[DFT (LDA)] AgRbC2 (space group P4/mmm, #123), cell parameters taken from KAgC2: calculated band gap = 2.0 eV